Mg-doped Σ11 (332)[1$\bar{1}$0] symmetric tilt grain boundary in fcc Cu, solute swapped for a Cu atom 1.1 Å from the plane of the boundary, one per 1.20 nm² of boundary area
functional: r2SCAN
remark: this method missed its lab check
impurity segregation energy with respect to the substitutional position in bulk Cu (negative = attractive): -0.32 eV